DFT results

- 1T-TiSe2 (P-3m1): r²SCAN+D3(BJ) lattice constant a 3.533 Å, lattice constant c 6.045 Å; vs observed: a = 3.535 Å (CdI2 type)
- Na2ThF6 (P-31m), (11-20) surface, 5.6 Å film: r2SCAN ionization energy 8.39 eV